Calculated properties

formula & symmetry & case & functional & remark & log10 of the vacancy-to-host-atom ratio at which half of the phosphorus is trapped at 100 °C & log10 of the vacancy-to-host-atom ratio at which half of the phosphorus is trapped at 400 °C & log10 of the vacancy-to-host-atom ratio at which half of the phosphorus is trapped at 800 °C \\
\hline
Ni (nickel) & Fm-3m, no. 225 & P–vacancy complex, FM & r2SCAN on rescaled RPBE geometries & not checked against measurements; this functional tends to overestimate metals' moments & -55.7 & -31.4 & -20.2 \\
TaSi$_2$ (tantalum disilicide) & P6$_2$22, no. 180 & P bound to the Si vacancy & PBEsol on rescaled r2SCAN geometries & not checked against measurements & -85.0 & -47.5 & -30.1 \\
WC (tungsten carbide) & P-6m2, no. 187 & P bound to the C vacancy & PBEsol on rescaled r2SCAN geometries & not checked against measurements; the small cell strains the interstitial, raising its energy & -99.6 & -55.0 & -34.3 \\